Simulation summary

MgAg2SiTe3S in Cm by PBEsol => energy of formation -0.31 eV/atom
NiSe6Ta2 in No. 12 by r2SCAN+D3(BJ) => lattice constant a 12.60 Å, lattice constant b 3.387 Å, lattice constant c 10.39 Å, density 7.598 g/cm³, mean distance to the nearest neighbour 2.446 Å, β of the conventional cell 118.1 °